crystal & symmetry & functional & E_form [eV atom⁻¹] & experimental value \\
\hline
TiP₂O₇ (titanium pyrophosphate) & Pc, monoclinic & r²SCAN+rVV10 & -2.61 & - \\
Au₃CsSi₂SnTe₆ & P3, trigonal & r²SCAN+rVV10 & -0.24 & - \\
MnSi (manganese monosilicide) & P4/mmm, tetragonal & r²SCAN & -0.17 & MnSi (P213): formation enthalpy = -14.48 kcal/mol (298 K) \\
Ag₂GeMgS₄ & I-4, tetragonal & r²SCAN & -0.65 & - \\